Simulation summary

| formula | space group | functional | result |
|---|---|---|---|
| C5H12ClNO | #14 | r2SCAN+rVV10 | N 2p orbital occupancy per atom 3.9; occupied N 2p band center relative to the valence band maximum -4.07 eV; Cl 3p orbital occupancy per atom 5.2; occupied Cl 3p band center relative to the valence band maximum -2.29 eV |
| Pd3Pt4Ag2 | #156 | DFT (r2SCAN) | Pd 4d orbital occupancy per atom 9.3; barycentre of the filled part of the Pd 4d band referenced to the Fermi energy -2.47 eV; Pt 5d orbital occupancy per atom 9.0; barycentre of the filled part of the Pt 5d band referenced to the Fermi energy -3.06 eV; Ag 4d orbital occupancy per atom 9.9; barycentre of the filled part of the Ag 4d band referenced to the Fermi energy -4.47 eV |
| MnTi3S6 | #148 | DFT (r2SCAN) | Mn 3d orbital occupancy per atom 5.3; barycentre of the filled part of the Mn 3d band referenced to the Fermi energy -3.44 eV; Ti 3d orbital occupancy per atom 2.7; barycentre of the filled part of the Ti 3d band referenced to the Fermi energy -3.34 eV; S 3p orbital occupancy per atom 4.7; barycentre of the filled part of the S 3p band referenced to the Fermi energy -3.94 eV |
| AlAm3O5 | #140 | DFT (r2SCAN) | Al 3p orbital occupancy per atom 0.7; barycentre of the filled part of the Al 3p band referenced to the Fermi energy -6.43 eV; Am 6d orbital occupancy per atom 1.0; barycentre of the filled part of the Am 6d band referenced to the Fermi energy -5.41 eV; Am 5f orbital occupancy per atom 6.7; barycentre of the filled part of the Am 5f band referenced to the Fermi energy -0.60 eV |